| formula | symmetry | case | method | net moment [μB/atom] |
|---|---|---|---|---|
| Co₂Cu₃Al₃ | Pmmm, no. 47 | - | SOGGA | 0.1 |
| CaFeIrGe₂ | I4̄m2, no. 119 | -0.75% biaxial strain in the (100) plane | PBEsol | 0.2 |
| Ti₄WCu₃ | P4/mmm, no. 123 | - | PBEsol | 0.2 |
| HoCoC | P4₂/mmc, no. 131 | - | PBEsol | 1.4 |
| BaFeSeO₆ | P312, no. 149 | - | HSE06 | 0.2 |
| MnNi₄Au | P1̄, no. 2 | on the lattice of MnPd4Au | PBEsol | 0.2 |
| TiCr₂AlC₂ | P6₃/mmc, no. 194 | +2% uniaxial strain along [0001], other dimensions held | PBEsol | 0.3 |
| Ag₄CrNi₃O₈ | R3̄m, no. 166 | - | r2SCAN | 0.4 |
| Mn₃AlTe₆ | Pm, no. 6 | at 1.5 GPa | PBEsol | 0.9 |
| MnRuRhGa | R3m, no. 160 | - | HSE06 | 0.0 |
| BaMn2F6 | P-31m | spins parallel | PBEsol+U | 1.1 |
| O | P4₁2₁2, no. 92 | at 4 GPa | r2SCAN+D3(BJ) | 1.0 |
| Ti₅Co₄Cu | P4/mmm, no. 123 | - | r2SCAN | 0.3 |
| ScMnFe2C | P4/mmm | - | HSE03 | 1.5 |
| Sr₃LaTa₂Fe₂O₁₂ | P1, no. 1 | spins ferromagnetic | BEEF-vdW | 0.4 |
| defect chalcopyrite MnGa₂Se₄ | - | +0.5% uniaxial strain along [001] | PBEsol | 0.7 |